First-principles data

Within PBEsol, α-Si3N4 (+3.6% shear deformation between [0001] and [11-20]) (remark: doubtful) is found to have a directionally averaged hole effective mass (harmonic mean) of 1.352 m_e.